| formula | space group | case | functional | remark | result |
|---|---|---|---|---|---|
| AlGa₃Ge₄O₁₄ | P1, #1 | - | PBEsol | - | computed band gap 2.92 eV |
| Ca3Cu4Ga4 | I-43m | (001) surface, 11.1 Å film | PBEsol | - | work function Φ 4.25 eV |
| L12 TaCo₃ | - | molybdenum on the tantalum site (MoTa), substituted fraction x = 1/8 | PBEsol | - | substitution energy 0.78 eV |
| ZrSn₃Se₈ | P2/m, #10 | - | HLE16 | - | computed widest band gap in the vicinity of the Fermi level 0.525 eV; computed HOMO-LUMO gap 0.525 eV |
| hexagonal YSi₂ | - | (101̄1)-oriented surface, film 15.7 angstroms in thickness | MS-PBEl | doubtful: it includes the strain energy of another functional's geometry | E_surf 0.53 J/m^2 |
| Mn₂AgAl₃ | P4/mmm, #123 | neutral aluminum vacancy (VAl) (next to 4 Al and 8 Mn), 24-atom cell, chemical potentials of the pure elements | HSE06 | doubtful: it includes the strain energy of another functional's geometry | energy of formation 1.97 eV |
| ScZrSnC | P-6m2 | (11-20) surface, 8.3 Å film | HSE06 | doubtful: it includes the strain energy of another functional's geometry | E_surf 1.91 J/m^2 |
| Sc₄Cu₄PO₇ | Cm, #8 | short dopant–dopant distance | SevenNet-l3i5 (machine-learned potential) | doubtful: the cells may differ in a second way, such as a distortion that only some of them made, so their differences needn't come from the stated change | pair association energy (negative favors association) -2.029 eV |
| InGaAlSb₃ | P2, #3 | titanium on the indium site (TiIn), substituted fraction x = 1/4 | PBEsol | - | substitution energy 0.98 eV |
| Bi₄As₃ | R3̄m, #166 | neutral arsenic self-interstitial (Asᵢ), 28 atoms/cell | HSE06 | - | average DOS within approximately ±0.4 eV of the Fermi level 0.450 states/eV per atom |
| Zr₃TiN₄ | I4/mmm, #139 | (100)-oriented surface, film 11.2 angstroms in thickness | r2SCAN | - | work function Φ 2.23 eV |
| La₄InCl₅ | C2/m, #12 | neutral lanthanum vacancy (VLa) (next to 5 Cl and 1 In), 30 atoms/cell | r²SCAN+SOC | - | average DOS within approximately ±0.4 eV of the Fermi level 0.534 states/eV per atom |
| In₆P₂As₃Sb | P1, #1 | neutral antimony-on-arsenic antisite defect (SbAs) (site 1 of 3), 24 atoms/cell | HSE06 | - | computed widest band gap in the vicinity of the Fermi level 0.232 eV; computed HOMO-LUMO gap 0.232 eV |
| Mg₂Cd₃S₂Se₃ | Cm, #8 | - | MACE-MPA-0+D3(BJ) (machine-learned potential) | - | G_Hill 13.46 GPa; Young's modulus (Voigt–Reuss–Hill average) 37.03 GPa; ν_VRH 0.376; polycrystalline longitudinal elastic wave velocity vl 3.939 km s⁻¹; polycrystalline transverse sound velocity 1.759 km s⁻¹; Debye temperature from elastic constants 198.9 K |
| Sr₃NBi | P6₃/mmc, #194 | sulfur on the nitrogen site (SN), substituted fraction x = 1/6 | HSE06 | doubtful: it includes the strain energy of another functional's geometry | substitution energy -1.39 eV |
| CaFe₄Sb₁₂ | Im3̄, #204 | neutral calcium self-interstitial (Caᵢ), 34-atom cell, chemical potentials of the pure elements | r2SCAN | doubtful | energy of formation -0.09 eV |